{"formula": "LaF⁻ formation by electron attachment to gas-phase LaF2 with loss of a neutral fluorine atom", "xc": "CCSD(T)//ωB97X-D3(BJ)", "remark": "not checked against measurements", "thermochemical reaction threshold ΔE(0 K) [eV]": 5.75}
{"formula": "dissociative attachment process e + FeH(CO)4 → H⁻ + Fe(CO)4 in the gas phase", "xc": "B2GP-PLYP-D3(BJ)//ωB97X-D3(BJ)", "remark": "not checked against measurements; the double hybrid and the other functionals disagree; a ground state's spin is unsure; spin-contaminated", "thermochemical reaction threshold ΔE(0 K) [eV]": 2.58}
{"formula": "dissociative attachment process e + BHCl → H⁻ + BCl in the gas phase", "xc": "CCSD(T)//ωB97X-D3(BJ)", "remark": "not checked against measurements", "thermochemical reaction threshold ΔE(0 K) [eV]": 1.85}
{"formula": "process SiHCl2Br(g) + e⁻ → SiHCl2(g) + Br⁺(g) + 2e⁻", "xc": "ωB97M-V//ωB97X-D3(BJ)", "remark": "not checked against measurements", "thermochemical reaction threshold ΔE(0 K) [eV]": 15.67}
{"formula": "gas-phase dissociative electron attachment e⁻ + BCl2(SMe) → BCl2 + SMe⁻", "xc": "r2SCAN-D4//ωB97X-D3(BJ)", "remark": "not checked against measurements", "thermochemical reaction threshold ΔE(0 K) [eV]": 2.52}
{"formula": "gas-phase dissociative ionization e⁻ + Rh(C4H6) → Rh⁺ + 1,3-C4H6 + 2 e⁻", "case": "ligand: butadiene", "xc": "PBE0-D3(BJ)//ωB97X-D3(BJ)", "remark": "not checked against measurements; an atom's spin-orbit lowering may be too small", "thermochemical reaction threshold ΔE(0 K) [eV]": 9.56}
{"formula": "gas-phase dissociative ionization e⁻ + Cr(acac) → Cr + acac⁺ (rearranged) + 2 e⁻", "case": "acac: acetylacetonato", "xc": "r2SCAN-D4//ωB97X-D3(BJ)", "remark": "not checked against measurements", "thermochemical reaction threshold ΔE(0 K) [eV]": 11.78}
{"formula": "gas-phase dissociative electron attachment e⁻ + tBu-amd → CH3C(N)NC(CH3)3⁻ + tBu", "case": "parent molecule: the neutral radical of the N,N'-di-tert-butylacetamidinato ligand", "xc": "PBE0-D3(BJ)//ωB97X-D3(BJ)", "remark": "not checked against measurements", "thermochemical reaction threshold ΔE(0 K) [eV]": 0.83}
{"formula": "the gas-phase dissociative ionization e⁻ + CuH(acac) → CuH⁺ + acac + 2 e⁻", "case": "acac: acetylacetonato", "xc": "PBE0-D3(BJ)//ωB97X-D3(BJ)", "remark": "not checked against measurements", "thermochemical reaction threshold ΔE(0 K) [eV]": 11.99}
{"formula": "gas-phase dissociative ionization e⁻ + MePO3H2 → CH2P(O)(OH)2⁺ (rearranged) + H + 2 e⁻", "case": "parent molecule: methylphosphonic acid", "xc": "ωB97M-V//ωB97X-D3(BJ)", "remark": "not checked against measurements", "thermochemical reaction threshold ΔE(0 K) [eV]": 12.55}
{"formula": "the gas-phase ion-pair formation e⁻ + PCl2(OEt) → PCl(OEt)⁺ + Cl⁻ + e⁻", "xc": "CCSD(T)//ωB97X-D3(BJ)", "remark": "not checked against measurements", "thermochemical reaction threshold ΔE(0 K) [eV]": 7.34}
{"formula": "gas-phase dissociative electron attachment e⁻ + Hdmap → dmap⁻ + H", "case": "parent molecule: 1-dimethylamino-2-propanol, dmap: 1-dimethylamino-2-propoxyl radical", "xc": "CCSD(T)//ωB97X-D3(BJ)", "remark": "not checked against measurements", "thermochemical reaction threshold ΔE(0 K) [eV]": 2.61}
{"formula": "the gas-phase dissociative ionization e⁻ + PtH → Pt⁺ + H + 2 e⁻", "xc": "PBE0-D3(BJ)//ωB97X-D3(BJ)", "remark": "not checked against measurements", "thermochemical reaction threshold ΔE(0 K) [eV]": 12.37}
{"formula": "the gas-phase dissociative electron attachment e⁻ + BF → B + F⁻", "xc": "CCSD(T)//ωB97X-D3(BJ)", "remark": "not checked against measurements", "thermochemical reaction threshold ΔE(0 K) [eV]": 4.41}
{"formula": "reaction SeOCl(g) + e⁻ → SeCl⁺(g) + O⁻(g) + e⁻", "xc": "PBE0-D3(BJ)//ωB97X-D3(BJ)", "remark": "not checked against measurements", "thermochemical reaction threshold ΔE(0 K) [eV]": 11.86}
{"formula": "gas-phase dissociative electron attachment e⁻ + AlCl(NMe2) → Al(NMe2) + Cl⁻", "xc": "ωB97M-V//ωB97X-D3(BJ)", "remark": "not checked against measurements", "thermochemical reaction threshold ΔE(0 K) [eV]": -0.40}
{"formula": "gas-phase dissociative electron attachment e⁻ + AsH2(tBu) → AsH2⁻ + tBu", "xc": "B2GP-PLYP-D3(BJ)//ωB97X-D3(BJ)", "remark": "not checked against measurements", "thermochemical reaction threshold ΔE(0 K) [eV]": 1.26}
{"formula": "gas-phase dissociative ionization e⁻ + BBr3(OMe2) → BBr2(OMe2)⁺ + Br + 2 e⁻", "xc": "B2GP-PLYP-D3(BJ)//ωB97X-D3(BJ)", "remark": "not checked against measurements", "thermochemical reaction threshold ΔE(0 K) [eV]": 9.29}
{"formula": "process GeF2I2(g) + e⁻ → GeF2I(g) + I⁺(g) + 2e⁻", "xc": "B2GP-PLYP-D3(BJ)//ωB97X-D3(BJ)", "remark": "not checked against measurements", "thermochemical reaction threshold ΔE(0 K) [eV]": 12.83}
{"formula": "the gas-phase dissociative ionization e⁻ + InCl2(dmp) → InCl(dmp)⁺ + Cl + 2 e⁻", "case": "dmp: 3-dimethylaminopropyl", "xc": "r2SCAN-D4//ωB97X-D3(BJ)", "remark": "not checked against measurements", "thermochemical reaction threshold ΔE(0 K) [eV]": 10.07}
{"formula": "gas-phase dissociative ionization e⁻ + BCl(NMe2)2 → BCl(NMe2)⁺ + NMe2 + 2 e⁻", "xc": "PBE0-D3(BJ)//ωB97X-D3(BJ)", "remark": "not checked against measurements", "thermochemical reaction threshold ΔE(0 K) [eV]": 11.06}
{"formula": "gas-phase dissociative electron attachment e⁻ + CH2=CF → CF + CH2⁻", "case": "parent molecule: 1-fluorovinyl radical", "xc": "B2GP-PLYP-D3(BJ)//ωB97X-D3(BJ)", "remark": "not checked against measurements", "thermochemical reaction threshold ΔE(0 K) [eV]": 4.75}
{"formula": "the gas-phase dissociative ionization e⁻ + ScMe2(OH) → ScMe(OH)⁺ + CH3 + 2 e⁻", "xc": "B2GP-PLYP-D3(BJ)//ωB97X-D3(BJ)", "remark": "not checked against measurements", "thermochemical reaction threshold ΔE(0 K) [eV]": 8.95}
{"formula": "gas-phase ion-pair formation e⁻ + InMe(NEtMe) → InMe⁻ + NEtMe⁺ (rearranged) + e⁻", "xc": "PBE0-D3(BJ)//ωB97X-D3(BJ)", "remark": "not checked against measurements", "thermochemical reaction threshold ΔE(0 K) [eV]": 6.08}